First-principles data

Fe3S2Se4 (Pm) / DFT-r2SCAN / electron mass (at 10° from the normal to the ab plane): 1.2 m_e / electron mass (along b): 2.8 m_e / electron mass (at 10° from a): 7.2 m_e
Al2La3NiO9 (P321) / r2SCAN+U / field gradient Vzz (Ni): 0.09 ×10²¹ V/m² / field gradient's asymmetry (Ni): 0.00 / quadrupole coupling size (Ni): 0.362 MHz / highest NQR line (Ni): 0.181 MHz
InIr4TiZn2 (P4/mmm) / DFT-r2SCAN / energy of formation: -0.49 eV per atom
TlBiSiS4 (P21/c) / r2SCAN+rVV10 / energy above hull: 0.0 meV/atom / cohesive energy: 3.80 eV/atom / density: 5.38 g/cm³ / formation energy with spin-orbit coupling: -0.581 eV/atom